- Ti2Ta3W (No. 2): r2SCAN C11 268 GPa, C12 135 GPa, C13 139 GPa, C22 269 GPa, C23 138 GPa, C33 273 GPa
- Mn5Al (No. 12): r2SCAN C11 167 GPa, C12 3.9 GPa, C13 46.1 GPa, C22 186 GPa, C23 27.2 GPa, C33 156 GPa
- delafossite LaCuO2: r2SCAN C11 162 GPa, C12 69.6 GPa, C13 78.3 GPa, C33 204 GPa, C44 11.3 GPa, C14 -3.0 GPa
- Sr2CuAl7 (No. 115): r2SCAN C11 102 GPa, C12 36.5 GPa, C13 39.5 GPa, C33 119 GPa, C44 35.5 GPa, C66 37.6 GPa
- BaTbMn2O5 (No. 129): r2SCAN+U C11 334 GPa, C12 88.9 GPa, C13 58.4 GPa, C33 172 GPa, C44 58.0 GPa, C66 60.2 GPa
- BaPtF6 (R-3m): r2SCAN C11 89.2 GPa, C12 40.8 GPa, C13 34.5 GPa, C33 122 GPa, C44 20.6 GPa, C14 -2.9 GPa
- SiAsS3 (No. 12): r2SCAN+rVV10 C44 22.4 GPa, C55 4.7 GPa, C66 5.5 GPa, C15 -1.4 GPa, C25 0.1 GPa, C35 -4.1 GPa
- CaPt2GeSi (No. 129): r2SCAN (remark: elastically unstable) C11 174 GPa, C12 68.4 GPa, C13 117 GPa, C33 200 GPa, C44 47.0 GPa, C66 -16.0 GPa